r²SCAN+rVV10 predicts that the etch step (*Si)2GeF2 + H(g) → (*Si)GeHF2 + *Si• (H• breaking the Ge-Si back bond, from the Ge side; once the site has reacted with 1 F2) on Si0.5Ge0.5(100)-(2×1), with one F on each dimer atom (at a site where one Ge atom starts bonded to F at 1.72, F at 1.77, Si at 2.39, Si at 2.40 Å, 1.22 nm² cell) (remark: not checked against measurements; one random arrangement of the alloy) has a reaction energy relative to the separated reactants of -1.22 eV.

LAK predicts that an O vacancy in an O-enriched stack of amorphous Al2O3 between W(110) electrodes, 6.2 extra O per nm² (interface #2, 1.4 Å from the electrode's outermost atomic layer, first shell of 1 Al and 3 W, 8.8×10¹³/cm²) (remark: one site in one model; not checked against measurements) has a ΔE_f at the gate-electrode Fermi level, O2 molecules as reference of 4.16 eV, an oxygen scavenging energy of this site, with the O ending as an interstitial in the electrode interior (negative = favorable) of 4.95 eV and an energy cost of taking O from this site to the nearer interface (negative = energy gain) of 0.19 eV.

rev-vdW-DF2 gives I in place of one Si atom 1.5 Å below the Si-terminated IrSi(011) surface (axes b < a < c) (remark: this method missed its lab check on pure metals; a whole plane shifted sideways, so it may depend on the slab's size; metastable, as the impurity lies over 1 eV lower away from the site) a substitution energy ΔE_sub (I source: HI gas minus 0.5 H2, Si sink: solid Si) of 3.34 eV.

r²SCAN-D4//ωB97X-D3(BJ) predicts that the gas-phase ion-pair formation e⁻ + IrH(PF3)4 → IrH(PF3)3⁺ + PF3⁻ + e⁻ (remark: not checked against measurements) has an E_th (thermochemical, 0 K) of 10.47 eV.

scalar-relativistic r²SCAN gives a single gas-phase pair of neutral O and Rh atoms (lowest state found, V(r)/(Z_1Z_2e²/4πε_0r)) (remark: not checked against measurements) a Coulomb screening function at an internuclear distance of 0.15 Å of 0.340, a Coulomb screening function at an internuclear distance of 0.2 Å of 0.265, a Coulomb screening function at an internuclear distance of 0.25 Å of 0.206, a Coulomb screening function at an internuclear distance of 0.3 Å of 0.161, a Coulomb screening function at an internuclear distance of 0.35 Å of 0.128 and a Coulomb screening function at an internuclear distance of 0.4 Å of 0.103.

DFT-HSE06 predicts that Mg_Ga with an additional H near the a-SiO2/a-InGaZnO4 interface, model 2 (3.9 angstroms inside the InGaZnO4 (amorphous) from interface 1) (remark: one site in one model; a metastable level; this method missed its lab check) has a defect level (+2/+1) above E_V of a-InGaZnO4 of 1.57 eV.

RPBE ΔSCF on r²SCAN+rVV10 geometries gives a Ti atom (bonded to 4 N, and to Mo of the surface) of intact adsorbed Ti(NMe2)4 on Mo(110) (clean surface) (adsorbed at an areal density of 0.89/nm²) (remark: its lab check passed, but had no case like this; its calibration, in a metal, may not carry over; less sure for a transition metal in a compound) an E_B(Ti 2p3/2) (E_F = 0, calibrated to one experimental line) of 454.76 eV.

transition-state theory on ωB97M-V//r²SCAN+rVV10 gives the reaction [C4H10O3P]* + Mo(cht)(CO)3 → [C4H10O3P]Mo(cht)(CO)2* + CO (Mo(cht)(CO)3 = tricarbonyl(cycloheptatriene)molybdenum) at a full inhibitor layer of butylphosphonic acid (bound by BuPO3H2 + OH* → PC4H10O3* + H2O; 5.4 per nm²), less one molecule per cell, on a-Al2O3 (7.2 OH/nm²) (10 Pa gas pressure, 1.11 nm² cell) (remark: not checked against measurements; an unconfirmed saddle; one patch of a glass that a learned potential made; the reference layer relaxed to a lower form; the slab has a lower form; with estimated vibrations) an Arrhenius activation energy of the reaction from the adsorbed state at 250 °C of 2.04 eV, a base-10 logarithm of the unimolecular rate constant from the adsorbed state in s⁻¹ at 250 °C of -7.8, a log10 of the rate constant of the reverse reaction in s⁻¹ at 250 °C of 9.4 and a log10 of the reaction probability at 250 °C of -18.5.

PW6B95-D3(BJ)//ωB97X-D3(BJ) predicts that the vapor-phase ligand metathesis of Co(CH2CHCH2)(CO)3 with SiH2Cl2 giving CoCl(CO)3 and SiH2ClCH2CHCH2 (remark: not checked against measurements; part of the path wasn't followed, so the barrier may be higher) has a Δ‡H at 298 K (singlet PES, referenced to separated reactants) of 116.9 kJ/mol.

r²SCAN + Boltzmann transport predicts that CsCl-type RuAl(110) capped with a thin melt-quenched SiO2 layer (layer areal density 39 atoms/nm², average of 2 samples, 101 Å² in-plane cell) (remark: this method missed its lab check on pure metals; a learned potential made the layer) has a diffuse scattering fraction 1 - p (0 for specular scattering) of 0.720, a Δρ·d per surface, thick-film limit, averaged over current directions of 7.85 μΩ cm nm, a thickness-normalised excess resistivity Δρ·d for one surface of a thick film, current in the [001] direction of 4.34 μΩ cm nm and a thickness-normalised excess resistivity Δρ·d for one surface of a thick film, current in the [1-10] direction of 11.37 μΩ cm nm.

r²SCAN+rVV10 gives wurtzite AlN with oxygen substituted on 6.25% of anion sites and a compensating cation-vacancy concentration of 2.08% of cation sites ((0001) film under +2% biaxial epitaxial strain, Al47N45O3 cell) (remark: not checked against measurements) an ε_11^S (static, ⊥ c) of 7.88 and a static dielectric constant parallel to c at constant strain, ε_∥^S of 9.76.

r²SCAN on HSE06 geometries gives the C_i-N_i associate in c-Si (charge 0, spin 1/2, about Cs symmetry, nucleus: N with 3 Si at 1.72 to 1.77 Å, part of the defect, 2.56 Å from the atom with the most spin) a quadrupolar coupling constant C_Q for nitrogen-14 of -1.81 MHz and a Voronoi spin population of the atom of -0.002 electrons.